First-principles data

Formula & System & Functional & Remark & Result \\
\hline
amorphous SiO2 with one OH group to six Si (modelled as Si36O75H6) & reaction Si-OH + HCl → Si-Cl + H2O of one molecule with one Si-OH bond, at one 1.61 Å bond picked for a low transition state, with the attacked Si bonded to 4 O, and the leaving O to 1 H and 1 Si at an angle of 125° to the bond, at the transition state & r²SCAN+rVV10 & the glass is a bond-switching model; the highest of 2 saddles & imaginary wavenumber with the rest of the glass held still 133 cm-1; distance from the attacked Si to the leaving O 1.73 Å; distance from the attacked Si to the molecule's Cl 2.68 Å; distance from the molecule's Cl to the transferred H 1.93 Å; distance from the leaving O to the transferred H 1.02 Å \\
hydrogen-free a-SiOC containing 9 at.% carbon (Si42C10O64 cell) & reaction Si-C + HF → Si-F + H-C of one molecule with one Si-C bond, at one 2.05 Å bond picked for a low transition state, with the attacked Si bonded to 2 O and 2 C, and the leaving C to 4 Si at angles of 100°, 101° and 113° to the bond, at the transition state & r²SCAN+rVV10 & the glass is a bond-switching model & imaginary wavenumber with the rest of the glass held still 362 cm-1; distance from the attacked Si to the leaving C 2.55 Å; distance from the attacked Si to the molecule's F 2.02 Å; distance from the molecule's F to the transferred H 1.00 Å; distance from the leaving C to the transferred H 1.79 Å \\
hydrogenated amorphous SiCN with 21 atomic percent hydrogen (simulated as Si46N32C26H28) & reaction Si-H + NH3 → Si-NH2 + H2 of one molecule with one Si-H bond, at one 1.49 Å bond picked for a low product, with the attacked Si bonded to 1 H, 2 N and 1 C, and the leaving H to 1 Si, at the transition state & r²SCAN+rVV10 & the glass is a bond-switching model & imaginary wavenumber with the rest of the glass held still 1375 cm-1; distance from the attacked Si to the leaving H 1.84 Å; distance from the attacked Si to the molecule's N 1.84 Å; distance from the molecule's N to the transferred H 1.26 Å; distance from the leaving H to the transferred H 1.08 Å \\
a-SiBCN containing 8 at.% H (Si28B24N54C8H10 cell) & reaction Si-N + NH3 → Si-NH2 + H-N of one molecule with one Si-N bond, at one 1.74 Å bond picked as typical, with the attacked Si bonded to 4 N, and the leaving N to 1 B and 2 Si at angles of 116° and 121° to the bond, at the transition state & r²SCAN+rVV10 & the glass is a bond-switching model; other bonds change too; the attacked bond doesn't fully break & imaginary wavenumber with the rest of the glass held still 960 cm-1; distance from the attacked Si to the leaving N 1.95 Å; distance from the attacked Si to the molecule's N 1.84 Å; distance from the molecule's N to the transferred H 1.47 Å; distance from the leaving N to the transferred H 1.19 Å \\
Si36F8O68 model of FSG (SiOF) containing 7 atom % F & reaction Si-O + H2O → Si-OH + H-O of one molecule with one Si-O bond, TS structure for a 1.63 Å scissile bond chosen as representative, where the attacked silicon has 4 O ligands and the leaving oxygen binds 2 Si at 130° to the bond & r²SCAN+rVV10 & the glass is a bond-switching model & imaginary wavenumber with the rest of the glass held still 739 cm-1; distance from the attacked Si to the leaving O 1.92 Å; distance from the attacked Si to the molecule's O 1.80 Å; distance from the molecule's O to the transferred H 1.17 Å; distance from the leaving O to the transferred H 1.23 Å \\
hydrogenated amorphous SiCN with 39 atomic percent hydrogen (simulated as Si36N22C28H54) & reaction Si-CH3 + NH3 → Si-NH2 + CH4 of one molecule with one Si-CH3 bond, transition-state structure for one Si–C bond (initially 1.87 Å) chosen for its low-lying TS, where the attacked Si has 2 N and 2 C neighbors and the leaving C has 3 H and 1 Si, at 109°, 110° and 114° to the bond & r²SCAN+rVV10 & the glass is a bond-switching model & imaginary wavenumber with the rest of the glass held still 737 cm-1; distance from the attacked Si to the leaving C 2.54 Å; distance from the attacked Si to the molecule's N 1.88 Å; distance from the molecule's N to the transferred H 1.12 Å; distance from the leaving C to the transferred H 1.66 Å \\
a-SiC:H with 42 at.% H (modeled as Si40C44H60) & reaction Si-C + H2 → Si-H + H-C of one molecule with one Si-C bond, at one 1.88 Å bond picked as typical, with the attacked Si bonded to 4 C, and the leaving C to 2 H and 2 Si at angles of 107°, 108° and 111° to the bond, at the transition state & r²SCAN+rVV10 & the glass is a bond-switching model; other bonds change too & imaginary wavenumber with the rest of the glass held still 960 cm-1; distance from the attacked Si to the leaving C 2.22 Å; distance from the attacked Si to the molecule's attacking H 1.73 Å; distance from the molecule's attacking H to the transferred H 1.18 Å; distance from the leaving C to the transferred H 1.28 Å \\
borosilicate glass with four B to 15 Si (modelled as Si30B8O72) & reaction B-O + NH3 → B-NH2 + H-O of one molecule with one B-O bond, at one 1.36 Å bond picked for a low transition state, with the attacked B bonded to 3 O, and the leaving O to 1 B and 1 Si at an angle of 141° to the bond, at the transition state & r²SCAN+rVV10 & the glass is a bond-switching model & imaginary wavenumber with the rest of the glass held still 594 cm-1; distance from the attacked B to the leaving O 2.13 Å; distance from the attacked B to the molecule's N 1.53 Å; distance from the molecule's N to the transferred H 1.15 Å; distance from the leaving O to the transferred H 1.37 Å \\
organosilicate glass (SiCOH) with CH3/Si = 1 (Si22C22O33H66 model) & reaction Si-CH3 + H2O → Si-OH + CH4 of one molecule with one Si-CH3 bond, at the saddle point for one representative bond, initial d(Si–C) = 1.84 Å, attacked Si bound to 3 O + 1 C, leaving C to 3 H + 1 Si, initial angles to the bond at C = 109°, 111°, 113° & r²SCAN+rVV10 & the glass is a bond-switching model & imaginary wavenumber with the rest of the glass held still 1144 cm-1; distance from the attacked Si to the leaving C 2.26 Å; distance from the attacked Si to the molecule's O 1.80 Å; distance from the molecule's O to the transferred H 1.21 Å; distance from the leaving C to the transferred H 1.35 Å \\
a-Si:H (10% H, H12Si108 cell) & reaction Si-H + H2 → Si-H + H2 of one molecule with one Si-H bond, at one 1.5 Å bond picked for a low product, with the attacked Si bonded to 1 H and 3 Si, and the leaving H to 1 Si, at the transition state & r²SCAN+rVV10 & a learned potential made the glass; other bonds change too & imaginary wavenumber with the rest of the glass held still 1420 cm-1; distance from the attacked Si to the leaving H 1.74 Å; distance from the attacked Si to the molecule's attacking H 1.74 Å; distance from the molecule's attacking H to the transferred H 0.97 Å; distance from the leaving H to the transferred H 1.17 Å \\
phosphosilicate glass with one P to eight Si (modelled as Si32P4O74) & reaction Si-O + H2 → Si-H + H-O of one molecule with one Si-O bond, at one 1.62 Å bond picked as typical, with the attacked Si bonded to 4 O, and the leaving O to 2 Si at an angle of 137° to the bond, at the transition state & r²SCAN+rVV10 & the glass is a bond-switching model & imaginary wavenumber with the rest of the glass held still 1100 cm-1; distance from the attacked Si to the leaving O 1.92 Å; distance from the attacked Si to the molecule's attacking H 1.63 Å; distance from the molecule's attacking H to the transferred H 1.03 Å; distance from the leaving O to the transferred H 1.19 Å \\
InGaZnO4 in the amorphous state & reaction In-O + H2O → In-OH + H-O of one molecule with one In-O bond, at one 2.12 Å bond picked for a low transition state, with the attacked In bonded to 6 O, and the leaving O to 1 Zn and 2 In at angles of 116° and 138° to the bond, at the transition state & r²SCAN+rVV10 & a learned potential made the glass; other bonds change too; the attacked bond doesn't fully break & imaginary wavenumber with the rest of the glass held still 295 cm-1; distance from the attacked In to the leaving O 2.27 Å; distance from the attacked In to the molecule's O 2.75 Å; distance from the molecule's O to the transferred H 1.16 Å; distance from the leaving O to the transferred H 1.28 Å \\
organosilicate glass (SiCOH) with CH3/Si = 1/3 (Si30C10O55H30 model) & reaction Si-CH3 + H2 → Si-H + CH4 of one molecule with one Si-CH3 bond, at the saddle point for one representative bond, initial d(Si–C) = 1.83 Å, attacked Si bound to 3 O + 1 C, leaving C to 3 H + 1 Si, initial angles to the bond at C = 110°, 111°, 112° & r²SCAN+rVV10 & the glass is a bond-switching model; other bonds change too & imaginary wavenumber with the rest of the glass held still 1244 cm-1; distance from the attacked Si to the leaving C 2.14 Å; distance from the attacked Si to the molecule's attacking H 1.66 Å; distance from the molecule's attacking H to the transferred H 1.14 Å; distance from the leaving C to the transferred H 1.35 Å \\
amorphous HfAl2O5 & reaction Al-O + NH3 → Al-NH2 + H-O of one molecule with one Al-O bond, at one 1.8 Å bond picked for a low transition state, with the attacked Al bonded to 4 O, and the leaving O to 3 Al at angles of 120° and 131° to the bond, at the transition state & r²SCAN+rVV10 & a learned potential made the glass; other bonds change too & imaginary wavenumber with the rest of the glass held still 791 cm-1; distance from the attacked Al to the leaving O 3.11 Å; distance from the attacked Al to the molecule's N 2.54 Å; distance from the molecule's N to the transferred H 1.32 Å; distance from the leaving O to the transferred H 1.21 Å \\
amorphous SiOCN with 11% H (modelled as Si40O40N18C10H14) & reaction Si-N + NH3 → Si-NH2 + H-N of one molecule with one Si-N bond, at one 1.73 Å bond picked as typical, with the attacked Si bonded to 2 O, 1 N and 1 C, and the leaving N to 3 Si at angles of 116° and 118° to the bond, at the transition state & r²SCAN+rVV10 & the glass is a bond-switching model; the attacked bond doesn't fully break; a higher saddle may lie on the way & imaginary wavenumber with the rest of the glass held still 531 cm-1; distance from the attacked Si to the leaving N 1.92 Å; distance from the attacked Si to the molecule's N 1.94 Å; distance from the molecule's N to the transferred H 1.47 Å; distance from the leaving N to the transferred H 1.16 Å \\
a-SiN:H with 20 at.% H (Si44N62H26 model) & reaction Si-H + H2O → Si-OH + H2 of one molecule with one Si-H bond, at one 1.48 Å bond picked as typical, with the attacked Si bonded to H at 1.48, N at 1.74, N at 1.75 and N at 1.78 Å, and the leaving H to 1 Si, at the transition state & r²SCAN+rVV10 & the glass is a bond-switching model & imaginary wavenumber with the rest of the glass held still 1078 cm-1; distance from the attacked Si to the leaving H 1.71 Å; distance from the attacked Si to the molecule's O 1.87 Å; distance from the molecule's O to the transferred H 1.24 Å; distance from the leaving H to the transferred H 0.98 Å \\
AlN in the amorphous state & reaction Al-N + H2 → Al-H + H-N of one molecule with one Al-N bond, at one 1.79 Å bond picked for a low product, with the attacked Al bonded to 4 N, and the leaving N to 3 Al at angles of 107° and 136° to the bond, at the transition state & r²SCAN+rVV10 & a learned potential made the glass; the attacked bond doesn't fully break & imaginary wavenumber with the rest of the glass held still 522 cm-1; distance from the attacked Al to the leaving N 1.80 Å; distance from the attacked Al to the molecule's attacking H 1.93 Å; distance from the molecule's attacking H to the transferred H 0.79 Å; distance from the leaving N to the transferred H 2.21 Å \\
amorphous GeS2 & reaction Ge-S + H2O → Ge-OH + H-S of one molecule with one Ge-S bond, at one 2.14 Å bond picked for a low transition state and for a low product, with the attacked Ge bonded to 3 S, and the leaving S to 2 Ge at an angle of 100° to the bond, at the transition state & r²SCAN+rVV10 & a learned potential made the glass; the attacked bond doesn't fully break & imaginary wavenumber with the rest of the glass held still 1098 cm-1; distance from the attacked Ge to the leaving S 2.30 Å; distance from the attacked Ge to the molecule's O 1.86 Å; distance from the molecule's O to the transferred H 1.36 Å; distance from the leaving S to the transferred H 1.57 Å \\
a-SiOₓ (x = 1.5, Si44O66 model) & reaction Si-Si + HF → Si-F + H-Si of one molecule with one Si-Si bond, at one 2.42 Å bond picked for a low transition state, with the attacked Si bonded to 2 O and 2 Si, and the leaving Si to 2 O and 2 Si at angles of 101°, 105° and 125° to the bond, at the transition state & r²SCAN+rVV10 & the glass is a bond-switching model; other bonds change too & imaginary wavenumber with the rest of the glass held still 849 cm-1; distance from the attacked Si to the leaving Si 2.78 Å; distance from the attacked Si to the molecule's F 2.45 Å; distance from the molecule's F to the transferred H 1.32 Å; distance from the leaving Si to the transferred H 1.76 Å \\
p-OSG (SiCOH) with 2 CH3 per 3 Si (cell composition Si27C18O45H54) & reaction Si-CH3 + H2 → Si-H + CH4 of one molecule with one Si-CH3 bond, transition-state structure for one Si–C bond (initially 1.84 Å) chosen for its low-lying TS, where the attacked Si has 3 O and 1 C neighbors and the leaving C has 3 H and 1 Si, at 110°, 111° and 111° to the bond & r²SCAN+rVV10 & the glass is a bond-switching model; other bonds change too & imaginary wavenumber with the rest of the glass held still 1243 cm-1; distance from the attacked Si to the leaving C 2.16 Å; distance from the attacked Si to the molecule's attacking H 1.72 Å; distance from the molecule's attacking H to the transferred H 1.14 Å; distance from the leaving C to the transferred H 1.35 Å \\
Si28B6P4O75 model of BPSG with three B and two P for every 14 Si & reaction Si-O + H2O → Si-OH + H-O of one molecule with one Si-O bond, single site picked for low TS energy, d(Si–O) = 1.62 Å, attacked Si coordination 4 O, leaving O coordination 2 Si, ∠Si–O–Si = 144°, results at the TS & r²SCAN+rVV10 & the glass is a bond-switching model & imaginary wavenumber with the rest of the glass held still 960 cm-1; distance from the attacked Si to the leaving O 1.92 Å; distance from the attacked Si to the molecule's O 1.73 Å; distance from the molecule's O to the transferred H 1.19 Å; distance from the leaving O to the transferred H 1.24 Å \\
SrTiO3 in the amorphous state & reaction Sr-O + H2O → Sr-OH + H-O of one molecule with one Sr-O bond, at one 2.59 Å bond picked as typical, with the attacked Sr bonded to 7 O, and the leaving O to 1 Ti and 3 Sr at angles of 89°, 97° and 110° to the bond, at the transition state & r²SCAN+rVV10 & a learned potential made the glass; other bonds change too; the attacked bond doesn't fully break & imaginary wavenumber with the rest of the glass held still 416 cm-1; distance from the attacked Sr to the leaving O 2.89 Å; distance from the attacked Sr to the molecule's O 2.89 Å; distance from the molecule's O to the transferred H 1.23 Å; distance from the leaving O to the transferred H 1.21 Å \\
Al2SiO5 in the amorphous state & reaction Si-O + NH3 → Si-NH2 + H-O of one molecule with one Si-O bond, TS for a single representative bond with d(Si–O) = 1.61 Å, ∠Si–O–Al = 150°, attacked Si bonded to 4 O, leaving O to 1 Si + 1 Al & r²SCAN+rVV10 & a learned potential made the glass; other bonds change too; the highest of 2 saddles; the attacked bond doesn't fully break; a higher saddle may lie on the way & imaginary wavenumber with the rest of the glass held still 328 cm-1; distance from the attacked Si to the leaving O 1.76 Å; distance from the attacked Si to the molecule's N 3.07 Å; distance from the molecule's N to the transferred H 1.87 Å; distance from the leaving O to the transferred H 1.00 Å \\
OSG network (SiCOH) of composition Si32C16O48H32 whose bridging units are 25% CH2 & reaction Si-C + HF → Si-F + H-C of one molecule with one Si-C bond, transition-state structure for one Si–C bond (initially 1.85 Å) chosen for its low-lying TS, where the attacked Si has 2 O and 2 C neighbors and the leaving C has 2 H and 2 Si, at 107°, 108° and 120° to the bond & r²SCAN+rVV10 & the glass is a bond-switching model & imaginary wavenumber with the rest of the glass held still 373 cm-1; distance from the attacked Si to the leaving C 2.06 Å; distance from the attacked Si to the molecule's F 2.04 Å; distance from the molecule's F to the transferred H 1.31 Å; distance from the leaving C to the transferred H 1.23 Å \\